Computed values

We ran DFT (PBEsol) on AcF3 (space group Pmmn) and found that its static dielectric constant is 20. Measurements on B2O3 (amorphous) find a static permittivity of 3.2 (trace sodium oxide impurity). When B2O3 (space group P32) is calculated with r2SCAN meta-GGA, the static dielectric constant is 6. We ran r²SCAN+D4 on La2MoO6 (space group I-42m) and found that its static dielectric constant is 15. We ran r2SCAN meta-GGA on cubic perovskite RbCdF3 and found that its static dielectric constant is 12. Experimentally, GaPO4 (alpha-quartz type, P3121) has a static permittivity of 5.8 (single crystal, in the basal plane, 298 K, clamped). We ran r2SCAN meta-GGA on GaPO4 (space group C2221) and found that its static dielectric constant is 5. We ran HSE06 hybrid DFT on Bi2MoO6 (space group Fmm2) and found that its static dielectric constant is 28. We ran r2SCAN meta-GGA on K2(IO3)(NO3) (space group R3) and found that its static dielectric constant is 6. When NaBaIrH6 (space group F-43m) is calculated with r2SCAN meta-GGA, the static dielectric constant is 9. We ran r2SCAN meta-GGA on Sr3O2(O2) (space group Imm2) and found that its static dielectric constant is 13. We ran r²SCAN+rVV10 on LaBiO2Se (space group Cmcm) and found that its static dielectric constant is 30. We ran r²SCAN+rVV10 on CsRa2LuS4 (space group Cmmm) and found that its static dielectric constant is 14. We ran r²SCAN+rVV10 on Ba2BiBrCl6 (space group Imm2) and found that its static dielectric constant is 31.